First-principles data

Compound & System & Theory & Remark & Segregation energy from substitutional solution in the NiSi bulk (negative when the solute is bound) [eV] \\
\hline
Ni-site Al at the (110) twin boundary in NiSi (MnP structure type) & substituting on the most compressed Ni site, one solute atom per 0.68 nm² & r2SCAN & not checked against measurements & -0.09 \\